## Nb3In (Pm-3n), (110) surface
r²SCAN results
E_surf: 2.08 J/m²

## Ca2MgSe2F2 (R-3m, No. 166), (0001) surface plane
r²SCAN results
E_surf: 0.55 J/m²

## Mg3BeGa8Te16 (P-4), (110) surface
r²SCAN results
E_surf: 0.40 J/m²

## Zr3N4 (R-3m, No. 166), (0001) surface plane
GGA-PBEsol results
E_surf: 0.62 J/m²